DFT results

Ni7Fe3Gd2 (space group P2/m), (101)-oriented surface by r²SCAN => surface energy 1.96 J/m2
GaLaBa2O5 (space group P21/c), (301)-oriented surface by r²SCAN => surface energy 0.74 J/m2
Sc5SiTe5 (space group C2/m), (20-1)-oriented surface by r²SCAN+rVV10 => surface energy 0.66 J/m2
WC-type CrC (space group P-6m2), (10-10)-oriented surface, without spin polarization by r²SCAN => surface energy 2.84 J/m2